Zn36O35 (P3m1, No. 156), spin-paired calculation | DFT (r2SCAN) | mean atomic volume 11.8 Å³/atom